DFT results

Calculations on CoYLa (P2₁/m, #11) with DFT (r2SCAN) yield a mean Bader basin volume (La) of 31.8 Å³, a mean Bader basin volume (Y) of 23.8 Å³ and a mean Bader basin volume (Co) of 24.1 Å³.

With DFT (r2SCAN), we obtain for Zn₅TiSc₄ (P4/mmm, #123) a mean Bader basin volume (Sc) of 12.2 Å³, a mean Bader basin volume (Ti) of 13.0 Å³ and a mean Bader basin volume (Zn) of 23.3 Å³.

Calculations on C6H6LaNO8S (P-1) with r2SCAN+rVV10 yield a mean Bader basin volume (N) of 8.8 Å³, a mean Bader basin volume (H) of 4.3 Å³, a mean Bader basin volume (La) of 17.6 Å³, a mean Bader basin volume (C) of 9.2 Å³, a mean Bader basin volume (O) of 15.4 Å³ and a mean Bader basin volume (S) of 3.5 Å³.

With DFT (r2SCAN), we obtain for Zr3P (P42/n) a mean Bader basin volume (Zr) of 18.7 Å³ and a mean Bader basin volume (P) of 22.9 Å³.